Simulation summary

crystal & system & functional & remark & result \\
\hline
single quintuple layer of Al2S2Se in the α-In2Se3 type with S-Al-S-Al-Se atomic sheets from the bottom & polar starting point (bottom metal in tetrahedra, top metal in octahedra), relaxed & LDA & not checked against measurements & lattice constant 3.592 Å; thickness between its outer atomic planes 5.89 Å; height of the middle anion above the metals' mean 0.353 Å; out-of-plane 2D polarization (positive upward) -17.77 pC/m; electrostatic potential step (vacuum above minus below) -2.007 V \\
amorphous Ga-Zn oxide (Ga:Zn = 1:5) & O atom (bonded to 4 Zn; 3.55 Å from the defect) at interstitial H (charge -1; as H on metal; nearest metals Zn at 1.7 Å, Zn at 2.0 Å, Zn at 2.4 Å, Zn at 2.5 Å and Zn at 2.9 Å) & LAK on r2SCAN geometries & such values missed their lab check; a learned potential made the glass; usually not the lowest form at this charge & quadrupole coupling C_Q of ¹⁷O -1.86 MHz \\